DFT results

We ran r2SCAN shifted to the HSE06 gap on Na2MnRh2S6 (space group C2/m) and found that its theoretical offset of the absorption onset above the band gap is 0.14 eV, its E_onset (direct absorption, α = 10/μm) is 1.63 eV, its direct optical absorption coefficient α at λ = 589 nm is 12 per μm and its ideal PCE at 0.5 μm absorber thickness (direct transitions only) is 27.9 %.